DFT results

Calculations on Na3Ga3Te2O12 (Ia-3d) with DFT (r2SCAN) yield a bulk elastic modulus of 114 GPa.
With hybrid DFT (HSE06), we obtain for Tl4OTe (P21/m, No. 11) a computed band-gap energy of 0.18 eV.
With DFT (r2SCAN), we obtain for the (10-11) face of Ti2Hf3Sb3 (P63/mcm, No. 193) an electron work function of 3.74 eV.
With derived from HSE06, and from the study of self-trapping (r2SCAN, with the carrier's self-interaction removed), with any spin-orbit correction, we obtain for Mg2AsN3 (Cmc21) a computed conduction band minimum relative to the small hole polaron level, with any spin-orbit correction to Eg of 3.20 eV.